First-principles data

Formula, Symmetry, Method, Intensity reflection coefficient at 450 nm [%], Intensity reflection coefficient at 550 nm [%], Intensity reflection coefficient at 633 nm [%], Intensity reflection coefficient at 650 nm [%]
La3 N1 Ru1, Pnma, r2SCAN, 47, 47, 49, 49